Calculated properties

1. Ir₆La₂SrSi₆ in Fmmm, #69: BLYP (remark: doubtful: it includes the strain energy of another functional's geometry) E_mix (ref. SrIr₂Si₂ and LaIr₂Si₂, both I4/mmm) 1.680 meV/atom